Computed values

G0W0+BSE gives GaPO4 [P6222] an exciton binding energy (lowest direct state) of 1.266 eV and an index of refraction at 589 nm (excitons included) of 1.529. In experiments on GaPO4 (cristobalite type), the refractive index is 1.56 (at 589 nm).
HSE06+BSE gives C3H9ClSn [P21/m] an exciton binding energy (lowest direct state) of 1.562 eV, an E_opt (first bright exciton) of 4.513 eV and an index of refraction at 589 nm (excitons included) of 1.751.
HSE06+BSE predicts that HAlSO5 [C2/c] has an exciton binding energy (lowest direct state) of 1.109 eV, an E_opt (first bright exciton) of 7.408 eV and an index of refraction at 589 nm (excitons included) of 1.622.
G0W0+BSE predicts that rhombohedral TiBaO3 has an exciton binding energy (lowest direct state) of 0.537 eV, an E_opt (first bright exciton) of 3.986 eV and an index of refraction at 589 nm (excitons included) of 2.402. As measured, TiBaO3 (perovskite) has a refractive index of 2.4 (single crystal, n0).